With GGA-PBE, we obtain for substitutional Zr on the W site (Zr_{W}) in orthorhombic WRuP₂ [Pmn2₁] (12.5% Zr) an electronic density of states near the Fermi level (within about 0.4 eV) of 0.623 states/eV per atom.

Calculations on a neutral H interstitial (Hᵢ) in trigonal Ag₂CuAl₃ [P3m1] (24-atom cell) with LDA yield an electronic density of states near the Fermi level (within about 0.4 eV) of 0.294 states/eV per atom.

With AM05, we obtain for Ga6N5P [P3m1] an electronic density of states near the Fermi level (within about 0.4 eV) of 0.046 states/eV per atom.

With GGA-PBE, we obtain for Hf2Ga [I4/mcm] an electronic density of states near the Fermi level (within about 0.4 eV) of 0.923 states/eV per atom.

Calculations on a (010)-oriented surface of monoclinic ZrCS [C2/m] (3.6 Å film) with GGA-PBE (remark: doubtful) yield an electronic density of states near the Fermi level (within about 0.4 eV) of 0.314 states/eV per atom.

With GGA-PBEsol, we obtain for orthorhombic HfTi₃NbN₅ [Imm2] an electronic density of states near the Fermi level (within about 0.4 eV) of 0.420 states/eV per atom.

With BLYP, we obtain for a neutral Zr vacancy defect (Vac_{Zr}) (next to 3 C and 3 N) in trigonal HfZr₂CN₂ [P3m1] (24-atom cell) an electronic density of states near the Fermi level (within about 0.4 eV) of 0.181 states/eV per atom.

Calculations on orthorhombic CoWP [Pnma] with GGA-PBE yield an electronic density of states near the Fermi level (within about 0.4 eV) of 0.630 states/eV per atom.

With GGA-PBEsol, we obtain for substitutional As on the S site (As_{S}) in monoclinic InTaS₂Se₂ [P2₁/c] (6.25% As) (remark: doubtful: the average over energy may be far from the value at the Fermi level itself, and can even change the other way) an electronic density of states near the Fermi level (within about 0.4 eV) of 0.320 states/eV per atom.

Calculations on a neutral Ti vacancy (site 1 of 2) in Ti4Si3Ge [P2/m] (32-atom cell) with GGA-PBEsol yield an electronic density of states near the Fermi level (within about 0.4 eV) of 0.630 states/eV per atom.

With WC, we obtain for Sn substituting for Al in Co4Ti3Al [Im-3m] (1 in 4) an electronic density of states near the Fermi level (within about 0.4 eV) of 0.883 states/eV per atom, a spin polarization near E_F of 21.89 %, a net spin magnetisation per cell of 9.195 Bohr magnetons and a largest local spin magnetic moment μ_spin of 0.651 Bohr magnetons.

With revPBE, we obtain for substitutional Fe on the Mo site (Fe_{Mo}) in monoclinic WMoSi₄ [C2/m] (25% Fe) an electronic density of states near the Fermi level (within about 0.4 eV) of 0.153 states/eV per atom, a spin polarization near E_F of 8.12 %, a net spin magnetisation per cell of 1.485 Bohr magnetons and a largest local spin magnetic moment μ_spin of 1.373 Bohr magnetons.